{"formula": "hexagonal Ni2In", "sg": "P63/mmc, no. 194", "case": "at a pressure of 12 GPa", "xc": "BLYP", "remark": "doubtful: the average over energy may be far from the value at the Fermi level itself, and can even change the other way", "electronic density of states near the Fermi level (within about 0.2 eV) [states/eV per atom]": 0.586}
{"formula": "monoclinic Ta2Nb2CN3", "sg": "Cm, no. 8", "case": "uniaxially strained by +3% along [100], zero transverse strain", "xc": "DFT-PBE", "electronic density of states near the Fermi level (within about 0.2 eV) [states/eV per atom]": 0.352, "E(ε) − E(0) [meV per atom]": 12.91, "σ (uniaxial, tension positive) [GPa]": 12.28}